First-principles data

formula; symmetry; case; method; calculated HOMO-LUMO energy gap ΔE_HL [eV]
KTlTe5; Cm; Ba-on-K substitution, on 1 of 4 sublattice sites; r²SCAN; 0.000